Computed values

We ran r2SCAN on Ta_{Hf}–O_{i} in ordered Hf0.5Zr0.5O2 (Pc) (polar orthorhombic phase, Hf and Zr in alternate (001) planes, charge +1, at a 3-fold site of O, C1 symmetry, local vibrational mode: the only one, mainly a stretch of O-O) and found that its fraction of the mode's kinetic energy on one O atom 1.44 Å from the defect O atom is 0.56 and its mode kinetic energy fraction on the defect O is 0.42.